{"compound": "Mo2AuS4Br", "space_group": "No. 35", "method": "r2SCAN+rVV10", "shear modulus G [GPa]": 21, "E-modulus [GPa]": 55}
{"compound": "β-TiFeH", "space_group": "Pmma", "method": "r2SCAN", "shear modulus G [GPa]": 88, "E-modulus [GPa]": 217}